Computed values

1. MgHf2C (R3m), Si substituting for C, 1 in 7: LDA density of electronic states g(E) within roughly 0.4 eV on either side of the Fermi level 0.639 states/eV per atom